When Al2 As3 B2 N1 (space group Cm, No. 8) is calculated with r²SCAN, the mean distance d_avg of the 2 nearest atoms from the N site is 1.537 Å.
We ran r²SCAN on Ca1 N2 O2 Sc2 Sr1 (space group Pm, No. 6) and found that its mean distance d_avg of the 2 nearest atoms from the N site is 2.087 Å.